First-principles data

tetragonal CaBe2N2 (I4/mcm), (100) facet, film 5.5 angstroms in thickness; r2SCAN; surface energy γ: 2.38 J/m^2
hexagonal Hf6AlAs2 (P-62m), (10-10) facet, film 12.5 angstroms in thickness; TM (remark: doubtful: it includes the strain energy of another functional's geometry); surface energy γ: 2.08 J/m^2
tetragonal MnPd4Cu4 (I4/mmm), (110) facet, film 11.1 angstroms in thickness; MACE-MPA-0 (machine-learned potential); surface energy γ: 1.38 J/m^2
orthorhombic Hf3P (Cmcm), (010) facet, film 5.1 angstroms in thickness; r2SCAN; surface energy γ: 2.01 J/m^2